Calculated properties

titanium trialuminide in I4/mmm, substitutional tantalum impurity at the aluminum site (site 5 of 5), Ta doping level: 4.17% | OFR2 | density of states within about 0.4 eV of the Fermi level 0.415 states/eV per atom
Ta<sub>2</sub>NbCr<sub>5</sub>N<sub>4</sub> in P4mm | DFT (r2SCAN) (remark: doubtful) | density of states within about 0.4 eV of the Fermi level 0.303 states/eV per atom | spin polarisation near the Fermi level -9.25 % | largest spin moment on one atom 2.644 μB
Cu2In3 in P-3m1 | DFT-PBEsol | density of states within about 0.4 eV of the Fermi level 0.347 states/eV per atom
Hf2TiCrN4 in I-4m2 | N12 | density of states within about 0.4 eV of the Fermi level 0.489 states/eV per atom | spin polarisation near the Fermi level 15.09 % | largest spin moment on one atom 2.388 μB
MgLaCoAl<sub>2</sub> in P4/mmm, substitutional platinum impurity at the cobalt site, 1/8 substitution | hybrid DFT (HSE06) | density of states within about 0.4 eV of the Fermi level 0.301 states/eV per atom
Ca<sub>2</sub>AlF<sub>8</sub> in C2/m | HISS | density of states within about 0.4 eV of the Fermi level 0.471 states/eV per atom
Ti<sub>2</sub>AlC MAX phase, substitutional magnesium impurity at the titanium site, 1/16 substitution | hybrid DFT (HSE06) | density of states within about 0.4 eV of the Fermi level 0.288 states/eV per atom
Ta<sub>2</sub>W<sub>3</sub>Mo<sub>2</sub> in C2/m, neutral vacant tungsten site (8-fold site), supercell of 28 atoms | hybrid DFT (HSE06) | density of states within about 0.4 eV of the Fermi level 0.476 states/eV per atom
NbW3S7Te in P3m1, N substituting for S (site 4 of 7), 1 in 21 | rVV10 | density of states within about 0.4 eV of the Fermi level 0.352 states/eV per atom
ScHf<sub>2</sub>NbCo<sub>8</sub> in R3m, substitutional iridium impurity at the cobalt site (site 2 of 4), 1/24 substitution | DFT-PBEsol | density of states within about 0.4 eV of the Fermi level 1.279 states/eV per atom
MgYPd<sub>5</sub>P<sub>2</sub> in P4/mmm, neutral oxygen interstitial defect, supercell of 36 atoms | TM | density of states within about 0.4 eV of the Fermi level 0.297 states/eV per atom
titanium monoselenide in Pnma | DFT (r2SCAN) | density of states within about 0.4 eV of the Fermi level 0.570 states/eV per atom
B2 TiRu, substitutional strontium impurity at the titanium site, 1/16 substitution | HISS | density of states within about 0.4 eV of the Fermi level 0.167 states/eV per atom
Zr<sub>6</sub>CuBi<sub>2</sub> in P-62m, substitutional lead impurity at the bismuth site, Pb doping level: 16.7% | DFT-PBEsol | density of states within about 0.4 eV of the Fermi level 0.898 states/eV per atom
Mo<sub>5</sub>Ag in C2/m | DFT-PBEsol | density of states within about 0.4 eV of the Fermi level 0.703 states/eV per atom
SrMgInAl2 in Imm2, Ca substituting for Sr, 1 in 9 | SG4 | density of states within about 0.4 eV of the Fermi level 0.311 states/eV per atom
Zr<sub>2</sub>PdAl in P4/mmm | rev-vdW-DF2 | density of states within about 0.4 eV of the Fermi level 0.760 states/eV per atom
hexagonal magnesium diboride, substitutional zinc impurity at the magnesium site, 1/24 substitution | r2SCAN+rVV10 | density of states within about 0.4 eV of the Fermi level 0.203 states/eV per atom
LaYMn<sub>4</sub>Si<sub>4</sub> in P4/mmm, neutral manganese on the silicon site (5-fold site), supercell of 30 atoms | DFT-PBEsol (remark: doubtful) | density of states within about 0.4 eV of the Fermi level 0.754 states/eV per atom | spin polarisation near the Fermi level -14.55 % | net spin moment of the cell 17.05 μB | largest spin moment on one atom 1.796 μB
Mg<sub>2</sub>YSi<sub>2</sub> in P4/mmm, neutral vacant yttrium site, supercell of 30 atoms | DFT (r2SCAN) | density of states within about 0.4 eV of the Fermi level 0.288 states/eV per atom
V<sub>4</sub>InC<sub>2</sub>Sb in P-6m2 | DFT (LDA) | density of states within about 0.4 eV of the Fermi level 0.798 states/eV per atom
Hf<sub>4</sub>CrN<sub>5</sub> in R-3m, neutral vacant chromium site, supercell of 40 atoms | DFT (r2SCAN) | density of states within about 0.4 eV of the Fermi level 0.260 states/eV per atom | spin polarisation near the Fermi level -5.77 % | largest spin moment on one atom 2.289 μB
BaMgCuSe3 in Cmcm, S substituting for Se (4-fold site), 1 in 18 | DFT-PBEsol | density of states within about 0.4 eV of the Fermi level 0.607 states/eV per atom
HfCo<sub>4</sub>Ag in F-43m | hybrid DFT (HSE06) | density of states within about 0.4 eV of the Fermi level 0.412 states/eV per atom | spin polarisation near the Fermi level -17.57 % | largest spin moment on one atom 1.926 μB